* RhF3 (R-3c, no. 167): r2SCAN Tr(κL)/3 of the isotopically pure material at 300 K (BTE, r2SCAN functional) 26.22 W/(m·K), r2SCAN BTE 4ph share of heat-carrying phonon scattering at T = 300 K 10 %
* Sr2LaSbO6 (P21/c): r2SCAN Tr(κL)/3 of the isotopically pure material at 300 K (BTE, r2SCAN functional) 2.26 W/(m·K), r2SCAN BTE 4ph share of heat-carrying phonon scattering at T = 300 K 13 %
* ZnBeGeO4 (Pnma, no. 62), temperature: 300: r2SCAN Tr(κL)/3 of the isotopically pure material at 300 K (BTE, r2SCAN functional) 7.43 W/(m·K), r2SCAN BTE 4ph share of heat-carrying phonon scattering at T = 300 K 9 %, r2SCAN BTE mean free path Λ50 at 50% thermal conductivity accumulation at 300 K 32.5 nm
* Y6UO12 (R-3, no. 148): r2SCAN Tr(κL)/3 of the isotopically pure material at 300 K (BTE, r2SCAN functional) 4.96 W/(m·K), r2SCAN BTE 4ph share of heat-carrying phonon scattering at T = 300 K 9 %
* YPtSb (F-43m): r2SCAN Tr(κL)/3 of the isotopically pure material at 300 K (BTE, r2SCAN functional) 4.19 W/(m·K), r2SCAN BTE 4ph share of heat-carrying phonon scattering at T = 300 K 7 %
* delafossite YCuO2 (R-3m, no. 166): r2SCAN Tr(κL)/3 of the isotopically pure material at 300 K (BTE, r2SCAN functional) 20.60 W/(m·K), r2SCAN BTE 4ph share of heat-carrying phonon scattering at T = 300 K 15 %
* Rh2O3(II): r2SCAN Tr(κL)/3 of the isotopically pure material at 300 K (BTE, r2SCAN functional) 48.73 W/(m·K), r2SCAN BTE 4ph share of heat-carrying phonon scattering at T = 300 K 2 %
* LaLuS3 (Pnma, no. 62): r2SCAN Tr(κL)/3 of the isotopically pure material at 300 K (BTE, r2SCAN functional) 1.91 W/(m·K), r2SCAN BTE 4ph share of heat-carrying phonon scattering at T = 300 K 14 %
* LaCuTeS (P2_1/c, no. 14): r2SCAN Tr(κL)/3 of the isotopically pure material at 300 K (BTE, r2SCAN functional) 1.77 W/(m·K), r2SCAN BTE 4ph share of heat-carrying phonon scattering at T = 300 K 10 %
* LaSiP3 (P2_1/c, no. 14): r2SCAN Tr(κL)/3 of the isotopically pure material at 300 K (BTE, r2SCAN functional) 4.17 W/(m·K), r2SCAN BTE 4ph share of heat-carrying phonon scattering at T = 300 K 5 %
* La8O8Te3Se (P4/mmm): r2SCAN Tr(κL)/3 of the isotopically pure material at 300 K (BTE, r2SCAN functional) 5.98 W/(m·K), r2SCAN BTE 4ph share of heat-carrying phonon scattering at T = 300 K 11 %
* Rb2Cu2TiS4 (P4_2/mcm, no. 132): r2SCAN Tr(κL)/3 of the isotopically pure material at 300 K (BTE, r2SCAN functional) 1.96 W/(m·K), r2SCAN BTE 4ph share of heat-carrying phonon scattering at T = 300 K 14 %
* Tb8MgO8Cl10 (P-3m1), temperature: 300: r2SCAN+rVV10 Tr(κL)/3 of the isotopically pure material at 300 K (BTE, r2SCAN functional) 10.68 W/(m·K), r2SCAN BTE 4ph share of heat-carrying phonon scattering at T = 300 K 4 %, r2SCAN BTE mean free path Λ50 at 50% thermal conductivity accumulation at 300 K 38.7 nm
* Ge3(BO3)N3 (P63/m), temperature: 300: r2SCAN Tr(κL)/3 of the isotopically pure material at 300 K (BTE, r2SCAN functional) 17.90 W/(m·K), wave-like tunneling fraction of the lattice thermal conductivity at 300 K from the Boltzmann transport equation with r2SCAN 1 %, r2SCAN BTE 4ph share of heat-carrying phonon scattering at T = 300 K 12 %
* Na3Ti2O2(PO4)2F (Fmm2, no. 42): r2SCAN Tr(κL)/3 of the isotopically pure material at 300 K (BTE, r2SCAN functional) 2.11 W/(m·K), r2SCAN BTE 4ph share of heat-carrying phonon scattering at T = 300 K 20 %
* RbUO3Cl (P2_1/m, no. 11): r2SCAN Tr(κL)/3 of the isotopically pure material at 300 K (BTE, r2SCAN functional) 1.05 W/(m·K), r2SCAN BTE 4ph share of heat-carrying phonon scattering at T = 300 K 22 %
* pyrite-type RuTe2: r2SCAN Tr(κL)/3 of the isotopically pure material at 300 K (BTE, r2SCAN functional) 19.41 W/(m·K), r2SCAN BTE 4ph share of heat-carrying phonon scattering at T = 300 K 5 %
* RbNaBe2P2 (P-3m1, no. 164), temperature: 300: r2SCAN Tr(κL)/3 of the isotopically pure material at 300 K (BTE, r2SCAN functional) 8.99 W/(m·K), r2SCAN BTE 4ph share of heat-carrying phonon scattering at T = 300 K 14 %, r2SCAN BTE mean free path Λ50 at 50% thermal conductivity accumulation at 300 K 13.9 nm
* Ra2IBrF2 (P2_1/m, no. 11): r2SCAN Tr(κL)/3 of the isotopically pure material at 300 K (BTE, r2SCAN functional) 1.01 W/(m·K), r2SCAN BTE 4ph share of heat-carrying phonon scattering at T = 300 K 14 %
* PdPt3S4 (Pmmm, no. 47), temperature: 300: r2SCAN Tr(κL)/3 of the isotopically pure material at 300 K (BTE, r2SCAN functional) 52.92 W/(m·K), wave-like tunneling fraction of the lattice thermal conductivity at 300 K from the Boltzmann transport equation with r2SCAN 0.0 %, r2SCAN BTE 4ph share of heat-carrying phonon scattering at T = 300 K 8 %
* Cu6TaVSe8 (P-4m2, no. 115): r2SCAN Tr(κL)/3 of the isotopically pure material at 300 K (BTE, r2SCAN functional) 5.38 W/(m·K), r2SCAN BTE 4ph share of heat-carrying phonon scattering at T = 300 K 10 %